Simulation summary

At the vdW-DF3-opt2 level, MgZnS2 (P-4m2) (-0.75% biaxial strain in the (001) plane) shows a ΔE vs. the undeformed cell of 0.543 meV atom⁻¹ and a mean in-plane stress (negative in compression) of -0.542 GPa.
According to DFT-r2SCAN, SrVMnP2 (I-4m2) (remark: doubtful; without LO-TO splitting) has an ω_max(Γ) of 351 cm⁻¹.
At the TASK level, Be2CuInTe4 (I-42m) shows a harmonic mean of the directional hole effective masses of 0.312 m_0.
At the DFT-PBEsol level, NbMo3Se5Te3 (P3m1) shows a density of electronic states g(E) within roughly 0.4 eV on either side of the Fermi level of 0.262 states/eV per atom and a largest on-site spin moment of 0.000 μB.
According to DFT-PBEsol, indium bismuthide (P4/nmm) (remark: doubtful: it relaxed to a cell whose proportions differ from the given one's by over 8%) has a density of electronic states g(E) within roughly 0.2 eV on either side of the Fermi level of 0.291 states/eV per atom and a ⟨vF⟩ of 6.614 10⁵ m/s.
At the DFT-HSE06 level, Hf6NiPt (Pm-3) shows a density of electronic states g(E) within roughly 0.2 eV on either side of the Fermi level of 0.842 states/eV per atom.
According to DFT-PBEsol, NiCo2CuSn2 (Immm) has an enthalpy of formation of 0.03 eV atom⁻¹.
According to DFT-HSE06, MoIrRh3Ni3 (P-4m2) has a calculated band gap of 0.00 eV.
At the PET-OMAD-S (machine-learned potential) level, Cs2RbTl3I6 (C2/m) shows a softest optical mode frequency at q = 0 (negative if unstable) of 24.74 cm⁻¹.
According to r2SCAN-L, Mo2Ir3Ni3 (P-6m2) (remark: doubtful: it includes the strain energy of another functional's geometry) has an enthalpy of formation of -0.19 eV atom⁻¹.
At the DFT-PBEsol level, K2AuCuSe2 (C2/m) shows a Debye temperature derived from elastic moduli of 127.9 K.
According to DFT-PBEsol, Ba4Ta2O9 (P63/m) (-2.4% uniaxial strain along [1-100]) has a ΔE vs. the undeformed cell of 3.065 meV atom⁻¹ and a uniaxial stress (tension positive) of -2.357 GPa.
According to MACE-MPA-0 (machine-learned potential), MgAlInSiO6 (R3) has a C44 of 79.53 GPa, an isotropic Poisson ratio (VRH) of 0.269, a longitudinal wave velocity of the polycrystalline aggregate of 7.899 km/s, a polycrystalline shear wave velocity of 4.438 km/s and a Debye temperature derived from elastic moduli of 684.3 K.
At the PET-OMAD-S (machine-learned potential) level, Zr2Pd2InAs (I-42d) shows a C44 of 56.36 GPa, an isotropic Poisson ratio (VRH) of 0.330, a longitudinal wave velocity of the polycrystalline aggregate of 4.859 km/s, a polycrystalline shear wave velocity of 2.448 km/s and a Debye temperature derived from elastic moduli of 301.7 K.
At the DFT-r2SCAN level, Ga4BPAs4 (Imm2) (+1% biaxial strain in the (100) plane) shows a calculated direct band gap of 0.496 eV.
At the mBEEF level, Hf5In11 (P4mm) (remark: doubtful: it includes the strain energy of another functional's geometry) shows an enthalpy of formation of -0.20 eV atom⁻¹.